First-principles data

[DD-PBE0] single H substituting for one O in amorphous In–Sc oxide of composition In:Sc = 5:1, mean over sites (remark: a learned potential made the glass; not checked against measurements; in r2SCAN it would probably ionise first at some sites): lowest saddle-point energy relative to the metal-bound H state for a single hop to a hydroxyl, q = +1 = 1.49 eV
[HSE06 on r2SCAN geometries] amorphous ternary oxide containing indium and zinc in a mole ratio of 5 to 1, O atom (bonded to 3 In and 1 Zn at 2.05 to 2.23 Å) (the higher in coupling of 2 such), defect-free, quenched sample 7 (remark: such values missed their lab check; a learned potential made the glass): electric quadrupole coupling constant C_Q of the O-17 nucleus = -1.88 MHz
[LAK on r2SCAN geometries] InGaZnO4 (amorphous, low density, 5.53 g/cm³), In atom (bonded to 6 O; 3.23 Å from the defect) at interstitial H (charge +1; as a hydroxyl; nearest metals In at 2.5 Å, In at 2.6 Å, Ga at 2.9 Å, In at 3.2 Å and In at 3.5 Å) (remark: such values missed their lab check, which had only other elements; a learned potential made the glass): ¹¹⁵In quadrupole coupling C_Q (eQV_zz/h) = 200 MHz
[r²SCAN] TaN (tantalum mononitride) [#189], point defect Pt_N, rich limits set by the pure elements or spontaneous vacancies, ignoring other compounds (remark: not checked against measurements; may not be converged with the cell's size): dissolution energy of Pt from bulk Pt (Ta-rich) = 5.25 eV, dissolution energy of Pt from bulk Pt (N-rich) = 7.94 eV
[DD-r2SCAN] AlN (aluminum nitride), C_N–Hf_Al complex, in its lowest form at each charge (remark: not checked against measurements): algebraically smallest eigenvalue of P_ij, the elastic dipole tensor, in the 0 charge state (positive if the crystal expands) = 9.1 eV, second-largest principal component of the elastic dipole tensor for charge state 0 (positive if the defect expands the lattice) = 19.0 eV, P_1 in the 0 charge state (elastic dipole principal values ordered P_1 ≥ P_2 ≥ P_3, positive for dilatation of the crystal) = 19.0 eV
[GGA-PBEsol] ZnTe [F-43m], P on Te's site, charge -1: P-Zn bond length (4 nearest Zn atoms) = 2.32 angstrom, P–Zn stretching force constant for the 4 nearest Zn neighbors = 6.1 eV/Å²
[HSE06 on r2SCAN geometries] a-In–Ga–Zn–O with cation ratio In:Ga:Zn = 1:1:2, Zn atom (neighbours O at 1.85, 1.97 and 2.10 Å; H at 1.67 Å; nearest metal In at 3.03 Å; 1.67 Å from the defect) at an O vacancy holding one H (charge +1; as H on metal; the missing O was bonded to 2 In and 2 Zn; nearest metals Zn at 1.7 Å, In at 2.2 Å, In at 2.5 Å, Zn at 2.7 Å and Ga at 3.2 Å) (remark: such values missed their lab check; a learned potential made the glass): ⁶⁷Zn quadrupole coupling constant (C_Q) = -25.9 MHz, quadrupolar asymmetry parameter η_Q = 0.84
[r2SCAN+rVV10] amorphous As2Se3, reaction As-Se + HF → As-F + H-Se of one molecule with one As-Se bond, mean over 3 typical bonds (remark: this method missed its lab check on reaction energies; a learned potential made the glass): net reaction energy E_rxn (reference: molecule in vacuum and empty glass matrix, negative values favorable) = 0.40 eV
[transition-state theory with Eckart tunneling on ωB97M-V//ωB97X-D3(BJ)] the gas-phase abstraction Rh(MeCp)(chd) + F → Rh(cyclo[CH2CHCHCHCHCH])(MeCp) + HF, chd: 1,3-cyclohexadiene (remark: not checked against measurements; in ωB97M-V at 300 °C it's limited by collisions, so only an upper bound; overstated, as the saddle lies below the reactants): decadic logarithm of the reaction rate constant in cm³ per molecule per second at 100 °C in the high-pressure limit = -9.3, decadic logarithm of the reaction rate constant in cm³ per molecule per second at 200 °C in the high-pressure limit = -9.2, decadic logarithm of the reaction rate constant in cm³ per molecule per second at 300 °C in the high-pressure limit = -9.2, decadic logarithm of the reaction rate constant in cm³ per molecule per second at 400 °C in the high-pressure limit = -9.2
[PBEsol on HSE06 geometries] α-aluminum oxide, Hf_Al–Vac_O complex, charge -2, spin 1/2, about C1 symmetry, nucleus: O with 3 Al at 1.83 to 1.99 Å and 1 Hf at 2.11 Å, 2.11 Å from the atom with the most spin: ¹⁷O isotropic hyperfine coupling constant = -7.31 MHz, ¹⁷O anisotropic hfi parameter (A∥ − a)/2 = -6.67 MHz, ¹⁷O C_Q = 2.87 MHz, spin-up minus spin-down electron count in the atom's Voronoi cell = 0.070 electrons
[optB86b-vdW on r2SCAN geometries] RuTi [#221], silver diffusion by exchange with a vacancy, on Ru's site, paired with a vacancy of Ru (remark: not checked against measurements; an upper bound; activation energies built on it missed their lab check): migration energy for three-dimensional diffusion = 3.78 eV, E_saddle,max (solute hops) − E_min (solute–vacancy pair) = 3.25 eV
[binary-encounter-Bethe (BEB) theory on G0W0 levels//ωB97X-D3(BJ)] gaseous Zn(NCO), name: (isocyanato)zinc (remark: this method missed its lab check): maximum of the total ionization cross section σ_ion(E) for electron collisions = 7.90 Å²
[r2SCAN-D4/SMD//B3LYP-D4 with 12 explicit outer waters] aqueous half-reaction [TiF(OH)3(H2O)2] + H⁺ + e⁻ ⇌ [TiF(OH)2(H2O)3] (remark: the method's mean absolute error on like measurements is 0.30 V): standard reduction potential E° versus the standard hydrogen electrode = -0.68 V
[r2SCAN+rVV10 on rescaled r2SCAN geometries] VSi2 (vanadium disilicide) [#180], point defect P_i, most stable site, P next to 4 Si and 4 V, P taken from P2 gas (remark: not checked against measurements): E_sol (no ZPE) = 2.92 eV, heat of solution with the ZPE correction calculated in r2SCAN = 2.97 eV
[ωB97X-D3(BJ)] product complex of the gas-phase protolysis TaH2Cp2Cl + HCl → TaHCp2Cl2 + H2, singlet: internuclear distance R(H–H) of the bond created by the reaction = 0.76 angstrom, Mayer bond index for the H-H bond formed by the reaction = 0.98
[r2SCAN+rVV10] pristine bixbyite-type In2O3(111), surface O atom (bonded to In, and to C of the adsorbate; 1.0 Å above the adsorbate-free surface's top heavy atom) beside intact adsorbed HCOOH, coverage 0.56 per nm² (remark: at best metastable, as a reacted form is lower; a bond of the surface opens): interatomic distance between bonded O and In atoms = 2.08 angstrom, O(surface)-C(adsorbate) bond distance = 1.36 angstrom
[HSE06 on r2SCAN geometries] amorphous ternary oxide containing indium and zinc in a mole ratio of 1 to 3, In atom (bonded to 5 O at 2.06 to 2.25 Å), defect-free, quenched sample 7 (remark: such values missed their lab check, which had only other elements; a learned potential made the glass; the sign means little, as η is near 1): ¹¹⁵In quadrupole coupling C_Q (eQV_zz/h) = -111 MHz
[r²SCAN] Ti2AlC [#194], MAX-phase structure, in tension along [10-10], other stresses relaxed: elastic strain energy per atom under a tensile strain of 1% = 1.3 meV/atom, elastic strain energy per atom under a tensile strain of 2.5% = 7.9 meV/atom, elastic strain energy per atom under a tensile strain of 5% = 30.1 meV/atom, elastic strain energy per atom under a tensile strain of 7.5% = 64.3 meV/atom, elastic strain energy per atom under a tensile strain of 10% = 108.5 meV/atom, elastic strain energy per atom under a tensile strain of 12.5% = 160.4 meV/atom
[r2SCAN+rVV10] clean Mo(110) surface, band of the bend of CH bonded to two C and Co (the 5th highest in wavenumber of 6 such; 2 modes per cell) at the reacting site after the step CoCp(CO)2 → Co(C5H5)(CO)* + CO*, 1.1 nm² cell (remark: such values missed their lab check in r2SCAN+rVV10; the product may have lower forms): intensity-weighted centroid of the harmonic frequencies = 919 cm-1, harmonic wavenumber with deuterium substituted for hydrogen = 736 cm-1
[r2SCAN on HSE06 geometries] 4H-SiC [P63mc], Be on Si's site, 4H polytype, charge 0, spin 1, on the hexagonal site of Si, about Cs symmetry, nucleus: Si with 4 C at 1.87 to 1.90 Å, 1.87 Å from the atom with the most spin, mean of 2 alike, the lower in isotropic coupling's size of 2 such: spin-up minus spin-down electron count in the atom's Voronoi cell = 0.006 electrons
[r2SCAN on HSE06 geometries] rutile SnO2 [P42/mnm], Mo on Sn's site, charge +1, spin 1/2, about D2h symmetry, nucleus: O with 1 Mo at 1.95 Å and 2 Sn at 2.15 Å, 1.95 Å from the atom with the most spin, mean of 2 alike: ¹⁷O C_Q = 3.53 MHz, spin-up minus spin-down electron count in the atom's Voronoi cell = -0.012 electrons
[ωB97M-V/SMD//B3LYP-D4] first intermediate in the aqueous cleavage of the Si-O bond of Si(CH3)2(OH)-OSiH3 (a cluster model of a low-k organosilicate) by H2PO4⁻, 3 further explicit waters, etchant at 1 mol/L, associative path; at this point: adduct: WBI(Si–O_leaving) = 0.52, partial charge on the central Si from IAO population analysis = 1.65 e, IAO partial charge of the leaving oxygen atom = -1.02 e
[DD-PBE0 on HSE06 geometries] monoclinic ZrO2 [P21/c], Ti on Zr's site next to Y on Zr's site, charge 0, spin 1/2, about C1 symmetry, nucleus: Zr with 7 O at 2.01 to 2.35 Å, 2.19 Å from the atom with the most spin (remark: a lower, rearranged state exists; the isotropic part is numerically unsure by about 3 MHz; the isotropic part lacks core polarization): ⁹¹Zr isotropic hyperfine coupling constant = 10.9 MHz
[ωB97X-D3(BJ)] transition state of the gas-phase oxidative addition Ir(hfac)(CO) + N2H4 → Ir(hfac)(NH2)2(CO), singlet path; hfac: hexafluoroacetylacetonate (remark: spin-contaminated): d(N–N) of the breaking bond = 1.93 angstrom, Mayer bond order (MBO) of the N–N bond being broken = 0.57, transition-state Ir-N separation for the shorter forming bond = 1.98 angstrom, Mayer bond order of the shorter forming Ir-N bond = 0.87, longer incipient Ir-N bond distance = 2.37 angstrom, Ir–N Mayer BO, longer forming bond = 0.42